Computed values

[LAK on r2SCAN geometries] Ga-doped Zn2SnO4 (P4122), 6.25% Ga_Zn, 1.5×10²¹ cm⁻³, periodic array of neutral dopants, site beside 6 O, at the undoped r2SCAN lattice, site symmetry 2, no spin-orbit coupling (remark: the same calculation in HSE06 missed its lab check; another form is close in energy, and other methods may prefer it): optical effective mass along c (undoped host with as many electrons in rigid bands) = 0.460 m_e, optical effective mass perpendicular to c (undoped host with as many electrons in rigid bands) = 0.470 m_e
[RPBE at r2SCAN's lattice] wurtzite ZnO, Mg–Si defect pair (Mg_Zn–Si_Zn), charge +2, Cs symmetry, local vibrational mode: the highest of 9 found about its light atoms (remark: its lab check passed, but had no case like this; further local modes may be missing): harmonic wavenumber = 830 cm-1
[r2SCAN+rVV10] AlN(0001) partially F-terminated (0.75 F per top Al), etch step *AlF + *N + HF(g) + HF(g) → *AlF-F + *N-H + HF(g) (HF splitting its H-F bond over AlF and N, with a second HF as the proton's relay), at a site with one N that starts bonded to Al at 1.91, Al at 1.93, Al at 1.94 and Al at 1.95 Å, 1.00 nm² cell (remark: other bonds change too; the polar slab has an unscreened field): change in the cell's outward dipole (after the step, with any gaseous product gone, from the surface before the step) = 0.22 e Å
[HSE06-D3(BJ)//r2SCAN+rVV10] hydroxylated m-HfO2(-111) (2.3 terminal OH nm⁻², 2.3 bridging OH nm⁻²), reaction O-Zr(C5H5)(NMe2)2* + H2O → O-Zr(C5H5)(NMe2)(OH)* + HNMe2 (co-reactant's ligand exchange; following O-H* + ZrCp(NMe2)3 → O-Zr(C5H5)(NMe2)2* + HNMe2; the grafted Zr is bonded to two O of the surface), 1.31 nm² cell (remark: not checked against measurements): adsorption energy before reaction (negative if bound) = -1.25 eV, reaction energy (from the separated reactants to the separated products) = -0.99 eV, reaction energy (from the separated reactants to the adsorbed products, before desorption) = 0.06 eV
[hybrid DFT (HSE06)] oxygen vacancy point defect in non-crystalline In2O3, 180-atom sample no. 2 (remark: a learned potential made the glass; not checked against measurements; corrected for the glass's own relaxation): long-range migration barrier from the deepest site (charge +2) = 1.34 eV
[hybrid DFT (HSE06)] interstitial hydrogen near the interface between amorphous HfO2 and the underlying amorphous Al2O3, 2.7 Å into the amorphous HfO2 from interface 1, bonded to 1 O at charge +1, bonded to 2 Hf at charge -1 (remark: one site in one model): net spin moment (charge state -1) = 0.00 μB, length of the H atom's shortest bond, to Hf (charge state -1) = 1.994 Å, intrinsic atomic orbital (IAO) charge of the H atom (charge state -1) = -0.33 e
[LC-ωPBE-D3(BJ)/SMD//B3LYP-D4] the aqueous cleavage of the In-Sb bond of InCl2(H2O)-SbH2 (a cluster model of InSb) by acid hydrolysis with H3O⁺, 3 further explicit waters, etchant at 1 mol/L, hydrolysis (remark: this method missed its lab check; the change with temperature is unreliable; the metal has fewer neighbors than in many solids, so may react far more easily than its film; the metal may hold too few waters; ωB97M-V's barriers on metals are below measured ones): log10 of the Eyring rate per bond in s⁻¹ (80 °C, 1 mol/L of etchant) = -1.7, log10 of the Eyring rate per bond in s⁻¹ (160 °C, 1 mol/L of etchant) = -0.8
[r2SCAN+rVV10] Si(100)-2×1 with the dangling bond of every dimer atom saturated by one Cl, etch step (*Si)2(*SiCl)SiCl + FNO(g) → (*Si)(*SiCl)SiClF + *Si(NO) (FNO breaking the Si-Si back bond), 1.18 nm² cell (remark: not checked against measurements): adsorption energy before reaction (negative if bound) = -0.21 eV
[r2SCAN+rVV10] pristine Mo(110), band of the symmetric Mo-F stretch of F bonded to three Mo (one mode per cell) at the reacting site before the step F* + SiMe3* → SiMe3F (earlier: SiMe3F dissociates at its bond to F), 1.1 nm² cell: mean length of the stretching bonds = 2.185 Å, Cartesian force constant between the bond's two atoms (along the bond) = 5.6 eV/Å²
[ωB97X-D3(BJ)] transition state for the gas-phase protolysis reaction AlH(CH3O)(CH3) + CH3OH → AlH(CH3O)2 + CH4, singlet path: magnitude of the imaginary frequency = 1308 cm-1, Al-H distance (additional bond between the two reactants) = 1.80 Å, Al-H Mayer bond order (additional bond between the two reactants) = 0.15, total Hirshfeld charge on the first reactant's atoms = -0.04 e
[hybrid DFT (HSE06)] interstitial O near the interface of SiO2 on the polar faces of GaN, 0.2 Å into the GaN from interface 1, the Ga face, (0001), of GaN against SiO2, bonded to 2 Ga + 1 N at charge +2, bonded to 3 Ga at charge -2 (remark: one site in one model): net spin moment (charge state 0) = 0.00 μB, length of the O atom's shortest bond, to N (charge state 0) = 1.491 Å, intrinsic atomic orbital (IAO) charge of the O atom (charge state 0) = -0.49 e
[DFT (r2SCAN)] non-crystalline In–Ga–Zn oxide with [In]:[Ga]:[Zn] = 4:1:1, In atom (bonded to 6 O; to 5 O without the defect; 2.66 Å from the defect) at an O vacancy (charge +2; the missing O was bonded to 2 In and 1 Ga; nearest metals In at 2.0 Å, Ga at 2.1 Å, In at 2.7 Å, Zn at 3.1 Å and Ga at 3.1 Å) (remark: such values missed their lab check, which had only other elements; a learned potential made the glass): quadrupole coupling C_Q of ¹¹⁵In = -266 MHz, field-gradient asymmetry η = 0.44
[DFT (r2SCAN)] P-4m2 phase of Si3Ge with tellurium substituted for 3.12% of its germanium atoms (3.8×10²⁰ dopants per cm³), ordered alloy, periodic array of neutral dopants, at the undoped r2SCAN lattice (remark: not checked against measurements; rough, as the carriers share unlike valleys): mean linear lattice strain if the cell were freed = 0.104 %, lattice strain along c if the cell were freed = 0.235 %, lattice strain perpendicular to c if the cell were freed = 0.039 %, linear lattice strain per dopant density = 2.77 Å³, calculated change in the band gap from the dopants' lattice strain alone = -0.003 eV
[TASK on r2SCAN+rVV10 geometries] wurtzite Al0.67Sc0.33N(0001) capacitor with short-circuited Mo(110) electrodes, 8 cation planes thick, ordered alloy with zigzag chains of the rarer cation, bcc Mo strained to fit the film, single domain, with Si in place of all the outermost cations at its top interface, polarized toward the top interface (remark: not checked against measurements): out-of-plane electric field in the film (negative if it opposes the polarization) = 6.4 MV/cm
[PBE0-D3(BJ)//ωB97X-D3(BJ)] gas-phase insertion reaction of SiF2 with RhH(CO)4 giving Rh(SiHF2)(CO)4 (remark: the same calculation in ωB97M-V missed its lab check on transition metals' reaction enthalpies): reaction enthalpy at 298 K = -194.6 kJ/mol
[rev-vdW-DF2] I transfer to the surface (AlI3* → AlI2* + I*) on the Al-terminated Al3Ta(110) slab with a preadsorbed Cl layer of 8.6 atoms nm⁻², 1.4 nm² cell (remark: this method missed its lab check on clean surfaces' barriers; the layer has a lower arrangement that the search missed; the surface itself rearranges; counts from the reactant's rearranged layer; may include a further rebuilding of the surface; it binds differently on the clean surface): energy of the transition state less that on the clean surface, both relative to the gas = 2.77 eV